Calculated properties

Q: What does DFT (r2SCAN) give for RbLuZnSe3 (rubidium lutetium zinc selenide) (Cmcm)?
A: The theoretical density is 5.56 g cm⁻³, the decomposition energy ΔEd (compound minus competing phases) is -12 meV atom⁻¹ and the cohesive energy per atom is 3.96 eV/atom.

Task: estimate the r2SCAN+rVV10 result for Ta4Ga2N (tantalum gallium nitride) (Pbam).
Answer: theoretical density 13.60 g cm⁻³, decomposition energy ΔEd (compound minus competing phases) 117 meV atom⁻¹, cohesive energy per atom 6.89 eV/atom and Fermi-level density of states 0.32 per eV per atom

Q: What does r2SCAN+U give for MnCr8Hf7F48 (manganese chromium hafnium fluoride) (P-1)?
A: The theoretical density is 4.48 g cm⁻³, the decomposition energy ΔEd (compound minus competing phases) is 50 meV atom⁻¹ and the Fermi-level density of states is 0.30 per eV per atom.

Q: What does DFT (r2SCAN) give for Sc3ReSi3 (P21/c)?
A: The theoretical density is 5.58 g cm⁻³, the decomposition energy ΔEd (compound minus competing phases) is 10 meV atom⁻¹, the cohesive energy per atom is 5.59 eV/atom and the Fermi-level density of states is 0.38 per eV per atom.